Compound; Space group; Theory; Density of states within about 0.4 eV of the Fermi energy [states/eV per atom]
RuRhPt6; P4/mmm; TM; 1.483